formula & system & theory & remark & binding energy (positive if bound) relative to 2 separate atoms of interstitial H 8.4 Å into the Si0.5Ge0.5 (Fermi level at the VBM of Si0.5Ge0.5) [eV] & binding energy (positive if bound) relative to 2 separate atoms of interstitial H 8.4 Å into the Si0.5Ge0.5 (Fermi level at mid-gap of Si0.5Ge0.5) [eV] & binding energy (positive if bound) relative to 2 separate atoms of interstitial H 8.4 Å into the Si0.5Ge0.5 (Fermi level at the CBM of Si0.5Ge0.5) [eV] \\
\hline
regular Si–Si bond with 2 extra H near the interface of SiO2 on Si0.5Ge0.5(001) strained to the silicon lattice & z = 1.6 Å into Si0.5Ge0.5, with z = 0 at interface 1 & r2SCAN meta-GGA & one site in one model; includes a wider rearrangement of the stack; its depth differs with its charge; not checked against measurements & 2.85 & 2.60 & 2.18 \\